DFT results

Task: estimate the hybrid DFT (HSE06) result for Si on Hf's site next to interstitial Li in monoclinic HfO2 in P21/c.
Answer: binding energy (energy cost of separating the pair) for Fermi level at the host's own trapped hole's level 0.49 eV, binding energy (energy cost of separating the pair) for EF at midgap 1.09 eV and binding energy (energy cost of separating the pair) for neutral defects 1.81 eV

Task: estimate the PBE0 result for the V_O-V_Zr complex in baddeleyite (zirconium oxide) (remark: v_Zr can rearrange into a lower defect).
Answer: binding energy (energy cost of separating the pair) for V_O²⁺ + V_Zr⁴⁻ -> (V_O–V_Zr)²⁻ 3.07 eV and binding energy (energy cost of separating the pair) for V_O⁺ + V_Zr⁴⁻ -> (V_O–V_Zr)³⁻ 1.76 eV

Task: estimate the PBE0 result for Cl on O's site next to a vacancy of Al in α-Al2O3 in R-3c (remark: Cl_O–v_Al can rearrange into a lower defect; v_Al can rearrange into a lower defect).
Answer: binding energy (energy cost of separating the pair) for Cl_O⁺ + V_Al⁰ -> (Cl_O–V_Al)⁺ 2.96 eV, binding energy (energy cost of separating the pair) for Cl_O⁺ + V_Al⁻ -> (Cl_O–V_Al)⁰ 3.16 eV, binding energy (energy cost of separating the pair) for Cl_O⁺ + V_Al²⁻ -> (Cl_O–V_Al)⁻ 3.11 eV and binding energy (energy cost of separating the pair) for Cl_O⁺ + V_Al³⁻ -> (Cl_O–V_Al)²⁻ 2.93 eV